HSE06 hybrid DFT predicts that a sodium dopant on a silicon site in ordered Ge0.25Si0.75 (space group P-4m2, tetragonal) (ordered alloy, 2g site coordinated by 2 Si and 2 Ge, mean distance 2.38 Å) (remark: this method missed its lab check on levels) has a zero-phonon transition energy for electron capture by the q = +1 defect of 0.70 eV, a relaxation energy for electron capture in charge state +1 of 0.17 eV, an average vibrational quantum for electron capture by a centre of charge +1 of 24 meV, a lower bound on the electron–phonon coupling strength (Huang–Rhys S) for electron capture at defect charge +1 of 7.2, a classical energy barrier to non-radiative electron capture by the defect in charge state +1 of 0.40 eV and a peak emission energy Eem for electron capture at charge +1 (if radiative) of 0.53 eV.

HSE06 hybrid DFT gives a copper dopant on a silicon site in 4H-SiC (at the 2b Wyckoff position with 4 C nearest neighbours, average distance 1.89 Å) (remark: this method missed its lab check on levels) a zero-phonon transition energy for electron capture by the q = 0 defect of 1.86 eV, a relaxation energy for electron capture in charge state 0 of 0.26 eV, an average vibrational quantum for electron capture by a centre of charge 0 of 80 meV, a lower bound on the electron–phonon coupling strength (Huang–Rhys S) for electron capture at defect charge 0 of 3.3, a classical energy barrier to non-radiative electron capture by the defect in charge state 0 of 2.42 eV and a peak emission energy Eem for electron capture at charge 0 (if radiative) of 1.59 eV.

DD-RSH-CAM predicts that interstitial Cr in 3R-MoS2 (space group R3m) (remark: a lower state may be missing; a less sure level; this method missed its lab check on levels) has a zero-phonon transition energy for electron capture by the q = +2 defect of 0.86 eV, a relaxation energy for electron capture in charge state +2 of 0.04 eV, a peak emission energy Eem for electron capture at charge +2 (if radiative) of 0.82 eV and an emission linewidth at 300 K for electron capture by the +2 charge state of 0.11 eV.

HSE06 hybrid DFT gives a nitrogen dopant on an oxygen site in monoclinic ZrO2 (Wyckoff position 4e, coordinated by 3 Zr and 1 O at an average distance of 2.21 Å) (remark: a charge may not be stable; not checked against measurements) a zero-phonon transition energy for electron capture by the q = 0 defect of 3.21 eV, a relaxation energy for electron capture in charge state 0 of 1.29 eV, an average vibrational quantum for electron capture by a centre of charge 0 of 54 meV, a lower bound on the electron–phonon coupling strength (Huang–Rhys S) for electron capture at defect charge 0 of 23.7, a classical energy barrier to non-radiative electron capture by the defect in charge state 0 of 0.72 eV and a peak emission energy Eem for electron capture at charge 0 (if radiative) of 1.92 eV.